| crystal | symmetry | theory | result |
|---|---|---|---|
| Ba2Au4GaSn3 | #115 | r²SCAN | imaginary dielectric function ε_2 (interband only) at 3 eV 9.4; imaginary dielectric function ε_2 (interband only) at 5 eV 6.2 |
| Ti4Mo2Al3 | #12 | r²SCAN | imaginary dielectric function ε_2 (interband only) at 0.5 eV 60; imaginary dielectric function ε_2 (interband only) at 0.75 eV 49; imaginary dielectric function ε_2 (interband only) at 1 eV 39; imaginary dielectric function ε_2 (interband only) at 1.25 eV 34; imaginary dielectric function ε_2 (interband only) at 1.5 eV 30; imaginary dielectric function ε_2 (interband only) at 2 eV 26 |
| GeTe | R-3m | r²SCAN+rVV10 | imaginary dielectric function ε_2 (interband only) at 3 eV 24; imaginary dielectric function ε_2 (interband only) at 5 eV 5.5 |
| Mg5InGa6 | #71 | r²SCAN | imaginary dielectric function ε_2 (interband only) at 3 eV 9.9; imaginary dielectric function ε_2 (interband only) at 5 eV 1.8 |
| Ca3Pt4Ge4 | Immm | r²SCAN | imaginary dielectric function ε_2 (interband only) at 3 eV 11; imaginary dielectric function ε_2 (interband only) at 5 eV 6.4 |
| Ni4BiSb12 | #204 | r²SCAN | imaginary dielectric function ε_2 (interband only) at 3 eV 19; imaginary dielectric function ε_2 (interband only) at 5 eV 6.8 |
| CaIr3Ge2 | #191 | r²SCAN | imaginary dielectric function ε_2 (interband only) at 0.5 eV 22; imaginary dielectric function ε_2 (interband only) at 0.75 eV 28; imaginary dielectric function ε_2 (interband only) at 1 eV 31; imaginary dielectric function ε_2 (interband only) at 1.25 eV 25; imaginary dielectric function ε_2 (interband only) at 1.5 eV 16; imaginary dielectric function ε_2 (interband only) at 2 eV 15 |
| Sr3Rh4Zn4 | I-43m | r²SCAN | imaginary dielectric function ε_2 (interband only) at 0.5 eV 21; imaginary dielectric function ε_2 (interband only) at 0.75 eV 29; imaginary dielectric function ε_2 (interband only) at 1 eV 61; imaginary dielectric function ε_2 (interband only) at 1.25 eV 60; imaginary dielectric function ε_2 (interband only) at 1.5 eV 34; imaginary dielectric function ε_2 (interband only) at 2 eV 16 |
| SrAg2Ga3 | #63 | r²SCAN | imaginary dielectric function ε_2 (interband only) at 3 eV 14; imaginary dielectric function ε_2 (interband only) at 5 eV 4.3 |
| GdThPd2 | #38 | r²SCAN | imaginary dielectric function ε_2 (interband only) at 0.5 eV 71; imaginary dielectric function ε_2 (interband only) at 0.75 eV 46; imaginary dielectric function ε_2 (interband only) at 1 eV 26; imaginary dielectric function ε_2 (interband only) at 1.25 eV 20; imaginary dielectric function ε_2 (interband only) at 1.5 eV 17; imaginary dielectric function ε_2 (interband only) at 2 eV 15 |
| Y2CuSi | #38 | r²SCAN | imaginary dielectric function ε_2 (interband only) at 0.5 eV 43; imaginary dielectric function ε_2 (interband only) at 0.75 eV 32; imaginary dielectric function ε_2 (interband only) at 1 eV 27; imaginary dielectric function ε_2 (interband only) at 1.25 eV 21; imaginary dielectric function ε_2 (interband only) at 1.5 eV 17; imaginary dielectric function ε_2 (interband only) at 2 eV 15 |
| In5Ga6 | #12 | r²SCAN | imaginary dielectric function ε_2 (interband only) at 0.5 eV 240; imaginary dielectric function ε_2 (interband only) at 0.75 eV 157; imaginary dielectric function ε_2 (interband only) at 1 eV 105; imaginary dielectric function ε_2 (interband only) at 1.25 eV 69; imaginary dielectric function ε_2 (interband only) at 1.5 eV 46; imaginary dielectric function ε_2 (interband only) at 2 eV 24 |
| TeSe2 | #65 | r²SCAN+rVV10 | imaginary dielectric function ε_2 (interband only) at 0.5 eV 26; imaginary dielectric function ε_2 (interband only) at 0.75 eV 9.5; imaginary dielectric function ε_2 (interband only) at 1 eV 5.5; imaginary dielectric function ε_2 (interband only) at 1.25 eV 4.7; imaginary dielectric function ε_2 (interband only) at 1.5 eV 4.8; imaginary dielectric function ε_2 (interband only) at 2 eV 5.2 |
| ZrPd5Sn | #123 | r²SCAN | imaginary dielectric function ε_2 (interband only) at 3 eV 15; imaginary dielectric function ε_2 (interband only) at 5 eV 8.5 |
| Ca3Zn4Ga4 | Immm | r²SCAN | imaginary dielectric function ε_2 (interband only) at 0.5 eV 59; imaginary dielectric function ε_2 (interband only) at 0.75 eV 33; imaginary dielectric function ε_2 (interband only) at 1 eV 22; imaginary dielectric function ε_2 (interband only) at 1.25 eV 20; imaginary dielectric function ε_2 (interband only) at 1.5 eV 20; imaginary dielectric function ε_2 (interband only) at 2 eV 16 |
| Hf2Ge | P-62m | r²SCAN | imaginary dielectric function ε_2 (interband only) at 0.5 eV 40; imaginary dielectric function ε_2 (interband only) at 0.75 eV 24; imaginary dielectric function ε_2 (interband only) at 1 eV 19; imaginary dielectric function ε_2 (interband only) at 1.25 eV 20; imaginary dielectric function ε_2 (interband only) at 1.5 eV 27; imaginary dielectric function ε_2 (interband only) at 2 eV 27 |